- orthorhombic Si<sub>2</sub>Ge<sub>3</sub>C (Imm2, #44): GFN1-xTB (tight binding) volume 19.5 A^3/atom
- TiN (P-6m2): LAK density of states N(E) averaged over approximately E<sub>F</sub> ± 0.2 eV 0.250 states/eV per atom, average electron speed at the Fermi level 3.321 10⁵ m/s, spin polarisation near the Fermi level 5.52 %, maximum local spin moment 0.725 μ_B
- hexagonal Sc<sub>2</sub>RbCsO<sub>4</sub> (P-6m2, #187): MACE-MPA-0 (machine-learned potential) bulk modulus B<sub>0</sub> 95 GPa
- rhombohedral HfSnO<sub>3</sub> (R3m, #160): PBEsol formation energy from the elements -2.56 eV atom⁻¹